With DFT-PBEsol, we obtain for trigonal Al$_{6}$As$_{5}$Sb [P3m1] (remark: doubtful) a relative permittivity ε$_{r}$ (electronic contribution, averaged over directions) of 10.04 and a mean long-wavelength refractive index of 3.169.
Calculations on orthorhombic intermetallic Cr$_{3}$Ir$_{13}$ [Amm2] with PET-OMat-S (machine-learned potential) yield an atomic volume of 14.1 Å³/atom.
With AM05+U, we obtain for rhombohedral FeMoF$_{6}$ (iron molybdenum fluoride) [R$\bar{3}$] (at the lattice parameters of CuMoF$_{6}$) an average DOS within approximately ±0.2 eV of the Fermi level of 1.696 states/eV per atom, a DOS spin polarization near E$_{F}$ of 2.19 % and a maximum local spin moment of 4.132 Bohr magnetons.
With SevenNet-l3i5 (machine-learned potential), we obtain for rhombohedral WTi$_{3}$S$_{4}$Se$_{4}$ [R3m] a softest optical mode frequency at q = 0 (negative if unstable) of 64.39 cm⁻¹.